At the the learned potential PET-OMATPES, at its own relaxed structure and not DFT's level, Ni1 O6 Sr2 U1 (P21/c) shows an average atomic volume at the MLIP-relaxed geometry of 13.49 Å³ per atom, a formation energy from geometry optimization with a machine learning interatomic potential alone of -2.940 eV per atom and a ML-potential energy above competing phases at the potential's own optimised structure of 5 meV per atom. According to DFT-r2SCAN, O4 Rb1 Sr1 Ta1 (P4/nmm) has a ρ of 6.39 g/cm3, an energy above the lowest-energy combination of other phases of 3 meV per atom and a cohesive energy (E_coh) of 6.11 eV per atom. At the DFT-r2SCAN level, Cr1 Mn2 Nb1 O6 (R3) shows a formation enthalpy of -2.42 eV per atom. At the DFT-HSE06 level, NaBiNi2O6 (P312) shows a calculated Eg^dir of 2.50 eV.